Y substituting for Al at the (01-12) twin boundary in corundum Al2O3 (charge 0, one solute atom per 0.98 nm²) was studied in DFT (PBEsol) (remark: not checked against measurements), where its minimum segregation energy over all sites, relative to a substitutional site in bulk Al$_2$O$_3$ (negative if bound) equals -1.13 eV.
Within r2SCAN+rVV10//rev-vdW-DF2, the reaction of adsorbed SiN(CH$_3$)$_2$ with adsorbed H to give adsorbed HN(CH$_3$)$_2$ and adsorbed Si on the Si-terminated (111) surface of NiSi$_2$ (remark: the same calculation in rev-vdW-DF2 missed its lab check; the saddle is only one stage's, and another may be higher; DFT didn't follow the whole path) is found to have an E$_a$ relative to separately adsorbed reactants of 1.06 eV.
wurtzite-type Al$_{0.67}$Sc$_{0.33}$N containing Si at 6.25% of cation sites and charge-balancing cation vacancies at 2.08% of cation sites (single-domain, fully relaxed Al$_{28}$Sc$_{16}$Si$_3$N$_{48}$ supercell, one special quasi-random structure) was studied in HSE06 hybrid DFT (remark: the same calculation in r2SCAN+rVV10 missed its lab check), where its piezoelectric charge coefficient (d33) equals 20.2 pm/V, its piezoelectric charge coefficient (d31) equals -7.0 pm/V, its piezoelectric charge coefficient (d15) equals -3.2 pm/V and its effective piezoelectric coefficient d33,f of a clamped film along c equals 11.67 pm/V.
Within rev-vdW-DF2, an ordered monolayer of the thiol C11H24OS (R-SH → RS* + ½ H2, R = 11-hydroxyundecyl) on Co(0001) (clean surface) (grafting density 3.81 molecules/nm², 1 per simulation cell) (remark: not checked against measurements; uncertain by about 0.2 μB) is found to have a FM slab spin moment difference, coated minus uncoated of -0.6 μB per molecule.
Within scalar-relativistic PBE0, an isolated neutral Pd–W atom pair (zero of energy at infinitely separated atoms, lowest electronic state obtained) (remark: not checked against measurements) is found to have an E$_{int}$ at R = 0.4 Å of 7661.5 eV, an E$_{int}$ at R = 0.45 Å of 5299.9 eV, an E$_{int}$ at R = 0.5 Å of 3738.5 eV, an E$_{int}$ at R = 0.6 Å of 2008.1 eV, an E$_{int}$ at R = 0.7 Å of 1145.9 eV and an E$_{int}$ at R = 0.8 Å of 666.1 eV.
Within HSE06 + one-dimensional multiphonon theory, interstitial Y in diamond cubic Si in Fd-3m (net spin 0 μB at charge +3 and 1 μB at charge +2) (remark: other routes probably dominate; such values missed their lab check badly, and real capture can be far faster) is found to have a hole trapping cross-section at 300 K, direct multiphonon mechanism, trap charge +2 before capture of 8e-20 cm², a hole trapping cross-section at 150 K, direct multiphonon mechanism, trap charge +2 before capture of 5.4e-21 cm², a hole trapping cross-section at 450 K, direct multiphonon mechanism, trap charge +2 before capture of 3.3e-19 cm², a direct multiphonon hole capture coefficient at 300 K for the defect in charge state +2 of 1.2e-12 cm³/s and an E$_a$ of the hole-capture cross-section σ$_p$(T) around 300 K (initial charge state q = +2) of 0.10 eV.
intermetallic PtAl$_2$ in Fm$\bar{3}$m (0.2 at.% Pt-rich) was studied in RPBE + dilute-defect thermodynamics (remark: the same calculation in r2SCAN missed its lab check on diffusion in compounds), where its effective activation energy for Al vacancy-mediated diffusion at 300 °C (formation + migration) equals 2.41 eV, its effective activation energy for divacancy-mediated diffusion at 300 °C (formation + migration) equals 4.48 eV, its Arrhenius activation energy of diffusion by Al interstitials at 300 °C, including defect formation and migration equals 2.03 eV and its Arrhenius activation energy of diffusion by Pt interstitials at 300 °C, including defect formation and migration equals 2.35 eV.
Within r2SCAN+rVV10, SiHMe3 adsorbed on bare rutile SnO2(110) (associative (non-dissociative) adsorption at 0.78 nm⁻²) (remark: at best metastable, as a reacted form is lower in r2SCAN+rVV10) is found to have a d$_{min}$(H_ads-Sn_surf) of 2.00 angstrom, a largest change in d(Si–H) from the free to the adsorbed molecule of 0.076 angstrom and a largest change in d(Si–C) from the free to the adsorbed molecule of -0.022 angstrom.